When LiVF3 (R-3) (-0.5% biaxial strain in the (0001) plane) is calculated with DFT (PBEsol), the volume per atom is 10.1 Å³ per atom.

When FeNi2O4 (Fd-3m) (ε_biax = +1% in the (001) plane) is calculated with DFT (PBEsol) (remark: doubtful), the volume per atom is 9.1 Å³ per atom.

When ordered Zr0.5Ti0.5O2 (C2/m) (ε_biax = +1.5% in the (010) plane) is calculated with DFT (PBEsol), the volume per atom is 13.5 Å³ per atom.

We ran DFT (LDA) on Ag3In3SnSb (Pm) and found that its volume per atom is 22.6 Å³ per atom.